First-principles data

Cr3Ge (Pm-3n), -1.5% biaxial strain in the (111) plane
functional: r²SCAN
average volume per atom: 11.5 Å³/atom

NiAuAgIn2 (P3m1)
functional: HSE
average volume per atom: 19.2 Å³/atom

rhombohedral Ag3Co2 (R-3m)
functional: r²SCAN
average volume per atom: 15.0 Å³/atom

Hf2CrIn (P4/mmm), +1.6% uniaxial strain along [100]
functional: GGA-PBEsol
average volume per atom: 18.6 Å³/atom